X1-yttrium oxyorthosilicate by r²SCAN -> nearest-neighbour bond length d(Si–O) 1.59 Å, nearest-neighbour bond length d(Y–O) 2.23 Å
pyrite-type MnSe2 (space group Pa-3), (100) surface, ending in Se over Mn, from the bulk band edges by HSE06 -> ionisation energy 5.4 eV
LaZnPO (space group P4/nmm, #129), Ni at the Zn position (Ni<sub>Zn</sub>) by r²SCAN with HSE06 band edges (remark: further charges may be stable) -> ZPL (h⁺ capture at q = -1) 0.80 eV, E<sub>rel</sub> (h⁺ capture at q = -1) 0.25 eV, avg. phonon energy (h⁺ capture at q = -1) 25 meV, lower bound on the HR factor for hole capture at charge -1 10.0, classical energy barrier for hole capture by multiphonon emission at charge -1 0.31 eV, peak emission energy E<sub>em</sub> for hole capture at charge -1 (if radiative) 0.55 eV
Ti<sub>4</sub>GeSi<sub>7</sub> (space group P-1, #2), dilute C at the Si position (C<sub>Si</sub>) by r²SCAN -> dissolution energy at saturation 2.67 eV, solute relaxation volume -8.4 Å³ per solute atom
Ti<sub>2</sub>Fe<sub>2</sub>RhIrAl<sub>2</sub> (space group P-4m2, #115), (101) face, outermost layer 2 Ti, subsurface RhIr, from the bulk band edges by HSE06 -> electron affinity 2.0 eV
cesium neodymium tetraphosphate (CsNdP<sub>4</sub>O<sub>12</sub>) (space group P2<sub>1</sub>, #4), (001) face, outermost layer O, subsurface P and O by r²SCAN -> perpendicular relaxation of the outermost oxygen atoms away from the slab's central plane -0.04 Å
Ba<sub>2</sub>IrO<sub>6</sub> (space group P6<sub>3</sub>mc, #186), (10-10) face, outermost layer a half-occupied layer of Ba, subsurface O by r²SCAN -> work function Φ 4.4 eV
Ca<sub>3</sub>Ni<sub>4</sub>Ga<sub>4</sub> (space group I-43m, #217), (110) face, outermost layer a half-occupied layer of Ca, subsurface Ga by r²SCAN -> directionally averaged tensile surface stress 1.1 N/m
C<sub>9</sub>H<sub>5</sub>CrNO<sub>4</sub> (space group P2<sub>1</sub>/c, #14), Cl at the O position (Cl<sub>O</sub>), site 4e at 0.45 0.62 0.05, in equilibrium with the phases into which the crystal would decompose by r²SCAN+rVV10 with HSE06 band edges -> ΔH<sub>f</sub> (E<sub>F</sub> = E<sub>VBM</sub> + E<sub>g</sub>/2) 2.32 eV
hexagonal MnPtGa (space group P63/mmc), (10-11) surface, ending in Mn over Ga by r²SCAN -> work function Φ 4.2 eV
GaAlP<sub>2</sub> (space group R3m, #160), P-on-Ga antisite (P<sub>Ga</sub>) by r²SCAN with HSE06 band edges -> (+1/+2) thermodynamic transition level above the valence band edge 1.14 eV, (+1/+2) thermodynamic transition level below the conduction band edge 1.13 eV, (0/+1) thermodynamic transition level above the valence band edge 1.34 eV, (0/+1) thermodynamic transition level below the conduction band edge 0.92 eV, (-1/0) thermodynamic transition level above the valence band edge 2.10 eV, (-1/0) thermodynamic transition level below the conduction band edge 0.16 eV
A-lanthanum sesquioxide, Ag at the La position (Ag<sub>La</sub>) by r²SCAN with HSE06 band edges (remark: further charges may be stable) -> (0/+2) thermodynamic transition level above the valence band edge 1.19 eV, (0/+2) thermodynamic transition level below the conduction band edge 4.10 eV, (-2/0) thermodynamic transition level above the valence band edge 1.78 eV, (-2/0) thermodynamic transition level below the conduction band edge 3.51 eV, (-4/-2) thermodynamic transition level above the valence band edge 4.93 eV, (-4/-2) thermodynamic transition level below the conduction band edge 0.36 eV
MgAl2S4 (space group R-3m), Si on Al's site by r²SCAN+rVV10 with HSE06 band edges -> ZPL (h⁺ capture at q = -1) 1.67 eV, E<sub>rel</sub> (h⁺ capture at q = -1) 0.95 eV, avg. phonon energy (h⁺ capture at q = -1) 37 meV, lower bound on the HR factor for hole capture at charge -1 25.7, classical energy barrier for hole capture by multiphonon emission at charge -1 0.13 eV, peak emission energy E<sub>em</sub> for hole capture at charge -1 (if radiative) 0.71 eV
o-silicon diphosphide (space group Pbam, #55), Se at the P position (Se<sub>P</sub>), site 4h at 0.04 0.88 0.5, in the growth that favours it most by r²SCAN+rVV10 with HSE06 band edges -> formation energy (charge +1, Fermi level at VBM) -0.08 eV, formation energy (charge 0, Fermi level at VBM) 1.75 eV
Ba3LaInO6 (space group R-3c), (12-32) surface, ending in half a plane of La2O2 over O, Ba and 2 O by r²SCAN -> energy of occupied surface states above the valence band maximum 0.10 eV, empty surface state depth below E<sub>C</sub> 0.64 eV, directionally averaged tensile surface stress 0.5 N/m
Pb<sub>5</sub>Ti<sub>5</sub>O<sub>14</sub> (space group P1, #1), Pb vacancy (V<sub>Pb</sub>), site 1a at 0.8 0.22 0.41, in the growth that favours it most by r²SCAN with HSE06 band edges (remark: further charges may be stable; Its formation energy is below zero at every Fermi level, so either the crystal takes up this defect in bulk, or a competing phase that would limit it isn't listed) -> ΔH<sub>f</sub> (E<sub>F</sub> = E<sub>VBM</sub> + E<sub>g</sub>/2) -0.18 eV